| compound | space group | case | functional | remark | result |
|---|---|---|---|---|---|
| In dangling bond (backed by two As and one O) with added Cl near the interface of HfO2 on In-terminated InAs(001) | - | 0.2 Å into the InAs from interface 1, the upper cation-terminated (001) face of InAs against HfO2 | HSE06 | one site in one model; shallow levels aren't counted; a lower structure may be missing; the passivant also bonds to other atoms | q (E_VBM ≤ EF ≤ E_CBM, InAs) 0.00 e |
| Pd2Si | P-62m | randomly placed Si atoms on Pd sites, 12.2 per 100 lattice sites, or 18% of the Pd sites | PBEsol | the lattice partly rebuilt itself on relaxing; a cell changed shape, which a film might not allow | crystal density 8.19 g/cm³; ΔV/V0 vs. the defect-free crystal with equal site count (uncertainty ≥ 0.5 percentage points) 3.4 % |
| a free-standing (111) film of 8 cation layers cut from monoclinic (P21/c) ZrO2 | - | with 4 H2O taken up on each face per 49 Å² cell | r2SCAN on r2SCAN+rVV10 geometries | the same calculation in r2SCAN+rVV10 missed its lab check | γ_surf (mean of both faces, relative to the crystal and free H2O at 0 K) -0.19 J/m^2; E_ads per H2O on the clean slab (negative if exothermic) -1.183 eV |
| hexagonal Ba3Al5 intermetallic | P63/mmc | r2SCAN structure | HSE06 + Boltzmann transport with a constant relaxation time | the same calculation in r2SCAN missed its lab check on Hall coefficients for a constant mean free path; the mean Hall coefficient's sign depends on the scattering that is assumed | ordinary Hall coefficient R0 at 295 K in a weak field parallel to a (negative for electron-like carriers) 2.06 ×10⁻¹⁰ m³/C; ordinary weak-field Hall coefficient at 295 K with the field along the c axis (negative for electron-like carriers) -11.3 ×10⁻¹⁰ m³/C; ordinary Hall effect (OHE) coefficient averaged over orientations at 295 K (weak field, negative for electrons) -2.40 ×10⁻¹⁰ m³/C |
| amorphous Ta2O5 surface with an OH density of 4.7 nm⁻² | - | reaction O-H* + Ru(tmm)(CO)3 → O-Ru(CO)3(tmm·H)* (Ru(tmm)(CO)3 = tricarbonyl(trimethylenemethane)ruthenium) at a full inhibitor layer of trimethoxy(propyl)silane (bound by Si(nPr)(OMe)3 + H* → SiC5H13O2* + CH4O; 1.6 per nm²), less one molecule per cell,, 1.27 nm² cell, gas at 10 Pa | transition-state theory on optB88-vdW//r2SCAN+rVV10 | not checked against measurements; one patch of a glass that a learned potential made; the product can fall back, so it assumes a further step that takes 1 s; the slab has a lower form; with estimated vibrations | log10 of the net rate per site in s⁻¹ at 150 °C, for this reaction in the absence of competing ones -3.8; log10 of the net rate per site in s⁻¹ at 250 °C, for this reaction in the absence of competing ones -4.3; log10 of the net rate per site in s⁻¹ at 350 °C, for this reaction in the absence of competing ones -5.9 |
| reaction Ti(N(CH3)2)2Cl2* + H* → Ti(N(CH3)2)Cl2* + HN(CH3)2* on N/Ti-terminated TiN(100) | - | - | harmonic transition-state theory on rev-vdW-DF2 | this method missed its lab check on barriers; the saddle is only one stage's, and another may be higher; DFT didn't follow the whole path | base-10 logarithm of the per-site forward rate constant in s⁻¹ at 200 °C and unit coverages -0.7; base-10 logarithm of the per-site forward rate constant in s⁻¹ at 300 °C and unit coverages 1.8; base-10 logarithm of the per-site forward rate constant in s⁻¹ at 400 °C and unit coverages 3.6; common logarithm of the rate constant of the back reaction in s⁻¹ per site, at 300 °C and unit coverages 5.1 |
| substrate-free HfO2 film with a thickness of 6 cation layers, cut parallel to the (010) plane of the polar Pca21 crystal | - | polar axis c, with 1 × (O replaced by NH) on each face per 26 Å² cell | one-shot HSE06 on r2SCAN+rVV10 orbitals and geometries | not checked against measurements | γ_surf (mean of both faces, relative to the crystal and free NH3 and H2O at 0 K) 2.55 J/m^2; relative energy (references: monoclinic P21/c bulk, free NH3 and free H2O, 0 K) 770.7 meV per cation; bulk energy difference ΔE, parent phase minus monoclinic (P21/c) phase 71.9 meV per cation; substitution energy relative to the clean slab, per O replaced by NH, with NH3 as reactant and H2O as by-product (negative if exothermic) 1.016 eV |
| the gas-phase reaction SbH2(OtBu) → SbH2(OH) + Me2C=CH2 | - | - | CCSD(T)//PBE0-D3(BJ) | not checked against measurements | reaction enthalpy ΔHr at T = 298 K 61.4 kJ mol⁻¹ |
| otherwise clean GaN(10-10) | - | reaction Cl* + H* → HCl(g) (recombinative desorption) at two top atoms that surface each other across a trough (Ga-Cl and N-H), 1.32 nm² cell | rev-vdW-DF2//r2SCAN+rVV10 | r2SCAN+rVV10 missed its lab check on barriers; no saddle was found | ΔE‡ 2.62 eV |
| a-InGaZnO4 cooled at a rate of 270 × 10¹² K/s | - | In atom (bonded to 5 O; to 6 O without the defect; 2.64 Å from the defect) at an O vacancy (charge +2; the missing O was bonded to 2 In and 1 Zn; nearest metals Zn at 2.0 Å, In at 2.0 Å, In at 2.6 Å, Ga at 3.1 Å and Ga at 3.2 Å) | r2SCAN | such values missed their lab check, which had only other elements; a learned potential made the glass | ¹¹⁵In NQCC (C_Q) 175 MHz; ηQ 0.75 |
| a shorted capacitor of wurtzite Al0.67Sc0.33N (0001) between Ti-ended TiN(111) electrodes | - | 8 cation planes thick, ordered alloy with zigzag chains of the rarer cation, at -1% biaxial strain, rock-salt TiN strained to fit the film, abrupt single-domain model | r2SCAN+rVV10 | the same calculation in HSE06 missed its lab check; the electrode is strained by up to 6.5% | Φn (P pointing away from the interface) 0.83 eV; electron barrier height for polarization directed toward the interface 1.94 eV; φBp at the interface where P points from the electrode into the film 2.69 eV; hole barrier height for polarization directed toward the interface 1.58 eV |
| wurtzite AlN alloyed with Ca and Hf at 16.7% and 16.7% of the cation sites, respectively | - | (0001) film at +2% biaxial strain, one quasi-random Al32Ca8Hf8N48 cell, single domain | r2SCAN+rVV10 | not checked against measurements | stiffness coefficient C11 256 GPa; stiffness coefficient C12 119 GPa; stiffness coefficient C13 110 GPa; stiffness coefficient C33 189 GPa; stiffness coefficient C44 94 GPa |
| In2O3 with an amorphous structure | - | H atom (of a hydroxyl; nearest O at 0.980 and 2.02 Å; its O has In at 2.22 Å (which has 4 O), In at 2.28 Å (5 O), In at 2.47 Å (6 O)) at an O vacancy holding two H (charge +2; as one H on metal and a hydroxyl; the missing O was bonded to 4 In; nearest metals In at 2.0 Å, In at 2.1 Å, In at 2.7 Å, In at 2.8 Å and In at 3.8 Å) | HSE06 on r2SCAN geometries | such values missed their lab check, which had only other elements; a learned potential made the glass | nuclear quadrupole coupling constant C_Q of ²H 0.259 MHz; ηQ 0.06 |
| CH3CH2OH(ads) → CH3CHOH(ads) + H(ads) on Mo(110) at a F precoverage of 10.7 nm⁻² | - | 1.12 nm² cell | RPBE//rev-vdW-DF2 | not checked against measurements; the layer rearranges into a higher form than its reference, and a lower one may exist; the layer has a lower arrangement that the search missed | energy of reaction with all species adsorbed separately 0.51 eV |
| clean (001) surface of C54-phase TiSi2 compared with an amorphous HfO2 surface bearing 6.7 OH/nm² | - | initial uptake of tetrakis(dimethylamido)hafnium after the inhibitor (dimethylamino)trimethylsilane (100 Pa; a full layer wherever it stays), precursor at 10 Pa | transition-state theory on r2SCAN+rVV10 (no better than guessing on published processes) | this method missed its lab check on sticking probabilities; first steps on ideal surfaces, not a film's selectivity; one patch of a glass that a learned potential made; the limits are for a further step that takes 1 s or no time; the slab has a lower form; this approach missed its lab check on selectivity; uptake on HfO2 is rough; uptake on TiSi2(001) is rough | lower-bound log₁₀ uptake-rate ratio, TiSi2(001)/HfO2, at 150 °C -11.4; lower-bound log₁₀ uptake-rate ratio, TiSi2(001)/HfO2, at 250 °C -9.1; upper end of the estimated range of log10 of the TiSi2(001)-to-HfO2 uptake rate ratio at 150 °C 1.6; upper end of the estimated range of log10 of the TiSi2(001)-to-HfO2 uptake rate ratio at 250 °C 1.5 |
| aqueous conversion of [Cd(NH2OH)(OH)(H2O)4]⁺ (octahedral, singlet, ligand bound by 1 amine N, protonated at O on N) to [Cd(NH2OH)(OH)(H2O)3]⁺ (trigonal bipyramidal, singlet, ligand bound by 1 amine N, protonated at O on N) | - | balanced by liquid water; ligand, in any protonation state: hydroxylamine | ωB97M-V/SMD//B3LYP-D4 with no outer waters | not checked against measurements | standard Gibbs free energy change at 25 °C 5.7 kJ mol⁻¹ |
| cubic magnesium monoxide | Fm-3m | in shear on (111) along [1-10], other stresses relaxed | r2SCAN | past the first instability in r2SCAN | frequency of the softest non-translational phonon mode in a small supercell under 17.5% shear strain (negative values denote imaginary modes) -3.00 THz; frequency of the softest non-translational phonon mode in a small supercell under 21% shear strain (negative values denote imaginary modes) -5.06 THz; frequency of the softest non-translational phonon mode in a small supercell under 24.5% shear strain (negative values denote imaginary modes) -6.12 THz |
| hydroxylated w-ZnO(0001) with a bridging OH density of 5.6 nm⁻² | - | band of the antisymmetric Si-C stretch of CH3 bonded to Si (mixed with the rock of CH3 bonded to Si; one mode per cell) at the reacting site after the step O-H* + SiMe3(NMe2) → O-SiMe3* + HNMe2, 1.1 nm² cell | r2SCAN+rVV10 | such values missed their lab check in r2SCAN+rVV10; the slab has an unscreened polarization field; the product may have lower forms | harmonic normal-mode frequency 675 cm-1; harmonic wavenumber with deuterium substituted for hydrogen 552 cm-1 |
| Cl_O defect in a-In-Ga-Zn-O with a cation ratio of In:Ga:Zn = 1:1:2 | - | at an O site originally bonded to In at 2.04 Å, Zn at 2.07 Å, Zn at 2.10 Å, In at 2.17 Å | HSE06 (relaxed in HSE06) | a learned potential made the glass; not checked against measurements; one site in one model; includes a lasting rearrangement of the glass | (+/−) thermodynamic transition level below the conduction band edge -0.36 eV |
| the gas-phase dissociative ionization e⁻ + BMe2(OiPr) → BMe2⁺ + OiPr + 2 e⁻ | - | - | r2SCAN-D4//ωB97X-D3(BJ) | not checked against measurements | thermodynamic threshold (T = 0 K) 11.65 eV |
| Si-Ge bond breaking by HF2⁻(aq) in SiGe modeled as a Si(GeH3)(OH)2-GeH3 cluster | - | no further explicit waters, etchant at 1 mol/L, associative path | r2SCAN-D4/SMD//B3LYP-D4 | this method missed its lab check; with so few waters the separated reactants lie too high, so the etchant seems too reactive | Gibbs free energy change from the separated reactants to the product complex at 25 °C -93.5 kJ mol⁻¹ |
| tetragonal titanium trialuminide | I4/mmm | one B atom captured by the Al monovacancy, the lowest of the inequivalent Al sites, B next to 4 Ti and 8 Al, including the vacancy's formation, B taken from B2H6 with release of H2, removed Al referred to the pure element | RPBE on rescaled r2SCAN geometries | not checked against measurements | energy of solution ΔE_sol (ZPE not included) 1.80 eV; dissolution energy with r2SCAN zero-point correction 1.41 eV |
| amorphous ternary oxide containing gallium and zinc in a mole ratio of 2 to 1 | - | 48 Ga atoms, defect-free, quenched sample 1 | r2SCAN | such values missed their lab check; a learned potential made the glass | absolute gallium-71 quadrupolar coupling C_Q averaged over all gallium atoms 15.0 MHz; average absolute ⁷¹Ga NQCC (C_Q) across the 37 sites bonded to 4 O atoms 15.3 MHz; average absolute ⁷¹Ga NQCC (C_Q) across the 11 sites bonded to 5 O atoms 14.1 MHz |
| hydroxylated α-cristobalite SiO2(101) (4.9 single silanols/nm²) | - | reaction O-H* + MoCl5 → O-MoCl4* + HCl, 1.63 nm² cell, gas at 10 Pa | transition-state theory on rev-vdW-DF2//r2SCAN+rVV10 | this method missed its lab check on sticking probabilities; a higher saddle may lie on the way | log10(k_rev/s⁻¹) at 250 °C 12.6; log10 of the reactive sticking coefficient at 250 °C 0.0 |
| gaseous Si(OH) | - | name: hydroxosilicon | ωB97X-D3(BJ) | - | vibrational wavenumber in the harmonic approximation (mode 1 out of 3, lowest first) 768 cm-1; vibrational wavenumber in the harmonic approximation (mode 2 out of 3, lowest first) 887 cm-1; vibrational wavenumber in the harmonic approximation (mode 3 out of 3, lowest first) 3866 cm-1 |
| O vacancy with added F near the interface of Al2O3 on GaN(0001) | - | 0.8 Å into the amorphous Al2O3 from interface 1, the Ga face, (0001), of GaN against Al2O3 | r2SCAN | one site in one model; not checked against measurements | binding energy of F relative to a free F atom (positive if bound), charge state +1 before and after binding 6.76 eV; BE w.r.t. free F atom (positive = bound, EF at GaN CB edge) 5.69 eV |
| zinc-blende boron monophosphide | F-43m | Sb-for-B substitution, charge +1, 1 unpaired electron, no free-carrier scattering, 1e20 defects/cm³ | PBEsol (partly with r2SCAN force constants) + T-matrix and Boltzmann transport | the same calculation in r2SCAN missed its lab check on dopants that give free carriers; leaves out scattering by the defect's spin or reorientation; from a small supercell, whose images affect the defect strongly | average mass-only phonon-defect scattering rate at 1.5 THz 0.61 ns⁻¹; average mass-only phonon-defect scattering rate at 2 THz 2.4 ns⁻¹; average mass-only phonon-defect scattering rate at 3 THz 28 ns⁻¹; average mass-only phonon-defect scattering rate at 4 THz 400 ns⁻¹; average mass-only phonon-defect scattering rate at 6 THz 94 ns⁻¹; average mass-only phonon-defect scattering rate at 8 THz 70 ns⁻¹ |
| polar orthorhombic (Pca21) Hf0.5Zr0.5O2 with Ba on 6.25% of the cation sites and compensating vacancies on 3.12% of the O sites | - | stress-free, one quasi-random Hf15Zr15Ba2O62 cell, uniform polarization reversal with oxygen crossing the cation planes, through Pbcm | PBEsol | not checked against measurements | ΔEsw (switching barrier) 125.4 meV per formula unit; end-point energy difference of the switching path (final minus initial) at fixed dopant arrangement 0.1 meV per formula unit; spontaneous polarization Ps (half the switched charge along c) 60.6 μC/cm² |
| (2×1)-reconstructed Si0.5Ge0.5(100) surface with every dimer atom capped by a single Cl | - | one impact of a neutral 50 eV Ar atom, incident along the normal, aimed at a point 0.1 Å from the middle of the widest gap between the top atoms, on a line that passes 1.85 Å from Ge 1.2 Å below the top and 0.23 Å from Ge 2.5 Å below the top, slab at 0 K, at the moment of the greatest force on the projectile | HSE06 on r2SCAN geometries | not checked against measurements; one trajectory, not a mean | potential energy relative to the slab at rest and the projectile at infinity 34.41 eV |
| gas-phase dissociative ionization e⁻ + Si(NMe2)3(OMe) → Si(NMe2)3⁺ + OCH3 + 2 e⁻ | - | - | B2GP-PLYP-D3(BJ)//ωB97X-D3(BJ) | not checked against measurements | thermodynamic threshold (T = 0 K) 9.98 eV |
| amorphous In-Ga-Zn oxide (In:Ga:Zn = 3:1:1) | - | In atom (neighbours O at 2.05, 2.08, 2.11, 2.19 and 2.33 Å; nearest metal In at 3.17 Å; 2.08 Å from the defect) at an O vacancy (charge +2; the missing O was bonded to 1 In and 2 Ga; nearest metals Ga at 2.0 Å, In at 2.1 Å, Ga at 2.3 Å, Zn at 2.7 Å and In at 3.4 Å) | HSE06 ΔSCF on r2SCAN geometries | not checked against measurements; a learned potential made the glass; without the cell's charged background, about 0.2 eV higher per unit of positive charge | In 3d core-level binding energy shift relative to the In average in the defect-free film 0.40 eV |
| the reaction CHNH2* → CHNH* + H* on Al-terminated γ-TiAl(110) | - | - | optB88-vdW//rev-vdW-DF2 | not checked against measurements | energy of reaction with all species adsorbed separately -0.71 eV |